r2SCAN predicts that Ag3Cu [P4/mmm] has a volume of 15.8 Å³ per atom. r2SCAN predicts that ordered Ta0.5Nb0.5Co3 [Fm-3m] (+1% biaxial strain parallel to (110)) has a volume of 11.8 Å³ per atom. HISS+SOC predicts that Pb2Zn3S3Se2 [R3m] has a volume of 26.1 Å³ per atom. r2SCAN predicts that SrAuZnGa2 [I-4m2] has a volume of 20.8 Å³ per atom. PET-OMAD-S (machine-learned potential) gives ordered In0.75Ga0.25Sb [I-42m] a volume of 33.0 Å³ per atom. PET-OMAD-S (machine-learned potential) gives MgZr3 [P63/mmc] a volume of 21.7 Å³ per atom. rVV10 predicts that ordered VSi0.75Ge0.25S [I-42m] has a volume of 14.4 Å³ per atom. AM05 gives LaScGe2 [Amm2] a volume of 22.8 Å³ per atom. PBEsol predicts that Ti2VZn [P4/mmm] has a volume of 14.8 Å³ per atom. LDA predicts that Hg3S2Se [Immm] has a volume of 20.7 Å³ per atom. MS0 predicts that orthorhombic MgSiN2 (-0.8% biaxial strain parallel to (001)) has a volume of 10.5 Å³ per atom. r2SCAN gives Mg6AgSn [P4/mmm] a volume of 21.1 Å³ per atom.